Simulation summary

BaLuAgTeS2 (space group P21/m)
functional: r2SCAN+rVV10
Ag 4d PDOS per atom integrated over occupied states: 9.8
barycentre of the filled part of the Ag 4d band referenced to the valence band edge E_v: -4.91 eV
Ba 5p PDOS per atom integrated over occupied states: 6.0
barycentre of the filled part of the Ba 5p band referenced to the valence band edge E_v: -13.86 eV
Lu 5d PDOS per atom integrated over occupied states: 1.9
Lu 4f PDOS per atom integrated over occupied states: 14

Rb3OCl (space group No. 62)
functional: r2SCAN+rVV10 shifted to the HSE06 gap
n_∞: 1.70
high-frequency relative permittivity: 2.88
real part of the complex refractive index at 589 nm: 1.75
long-wavelength birefringence: 0.027
birefringence Δn at 589 nm: 0.037
V-number: 14

Mo6FeRh3N2 (space group No. 4)
functional: r2SCAN meta-GGA
E_form: -0.28 eV/atom

Ag2AsS3 (space group No. 44)
functional: r2SCAN meta-GGA
imaginary part of the interband dielectric function at 0.5 eV: 5.7
imaginary part of the interband dielectric function at 0.75 eV: 6.1
imaginary part of the interband dielectric function at 1 eV: 3.3
imaginary part of the interband dielectric function at 1.25 eV: 2.2
imaginary part of the interband dielectric function at 1.5 eV: 1.9
imaginary part of the interband dielectric function at 2 eV: 2.3

HfNbRh6 (space group No. 123)
functional: r2SCAN meta-GGA
average Bader volume per Hf atom: 11.6 Å³
average Bader volume per Nb atom: 11.9 Å³
average Bader volume per Rh atom: 15.7 Å³

MgAu5Bi (space group No. 123)
functional: r2SCAN meta-GGA
Bi quadrupolar coupling magnitude: 123 MHz
max. NQR freq. (Bi): 20.6 MHz

Sr(OH)Br·4H2O (space group No. 2)
functional: r2SCAN+rVV10
effective mass m_n* for electrons 18° away from [101]: 0.42 mₑ
effective mass m_n* for electrons 3° away from [10−1]: 0.45 mₑ
m_e* at 4° from the (010) plane normal: 0.57 mₑ

MnPd7Sb2 (space group No. 139)
functional: r2SCAN meta-GGA
real part of the dielectric function at 633 nm: -6.0
imaginary permittivity ε″ at 633 nm: 23

LiN2HO6 (space group C2/c)
functional: r2SCAN meta-GGA
atomic volume: 10.9 A^3/atom

CsTlIBr (space group R3m)
functional: r2SCAN+rVV10
nearest-neighbour bond length d(Tl–Br): 3.38 Å
nearest-neighbour bond length d(Tl–I): 3.47 Å
nearest-neighbour bond length d(Cs–Br): 3.57 Å

Cs2PbMnF6 (space group Fm-3m)
functional: r2SCAN+U
atomic volume: 19.0 A^3/atom

Ni3Au5 (space group No. 65)
functional: r2SCAN meta-GGA
average QTAIM charge of Ni: 0.38 e
average QTAIM charge of Au: -0.23 e

C2H3K2O5P (space group No. 14)
functional: r2SCAN+rVV10
atomic volume: 12.0 A^3/atom

Mg13Ir (space group C2/m)
functional: r2SCAN meta-GGA
elastic stiffness constant C44: 32.9 GPa
elastic stiffness constant C55: 37.7 GPa
elastic stiffness constant C66: 38.9 GPa
elastic stiffness constant C15: -1.9 GPa
elastic stiffness constant C25: 5.7 GPa
elastic stiffness constant C35: -3.6 GPa

Sr2EuRhO6 (space group No. 14)
functional: HSE06 hybrid DFT
calculated E_g: 0.75 eV

Sr2NbMoO6 (space group Fm-3m)
functional: r2SCAN+U
electron effective mass m_n* (density of states): 1.6 mₑ
300 K effective density of conduction-band states N_C: 4.8e+19 cm^-3
energy difference from the first conduction band to the next with the same spin: 0.80 eV
hole effective mass m_p*: 1.5 mₑ
hole DOS mass m_dh: 3.0 mₑ
hole effective density of states (Nv) at room temperature: 1.3e+20 cm^-3